Computed values

Crystal, System, Method, Remark, Number of free electrons per dopant
SiGe (F-43m) with Sb on 3.12% of the Ge sites (7.3×10²⁰ cm⁻³), "ordered alloy, periodic array of neutral dopants, at the undoped r2SCAN lattice, no spin-orbit coupling", TASK on r²SCAN geometries, not checked against measurements, 1
InGaZnO4 in the R3m structure with 25% La occupancy of the Zn positions (dopant density 3.1×10²¹ cm⁻³), "layered Ga/Zn ordering, periodically repeated neutral impurities, r2SCAN lattice of the pure host crystal, spin-orbit coupling not included", LAK on r²SCAN geometries, not checked against measurements, 1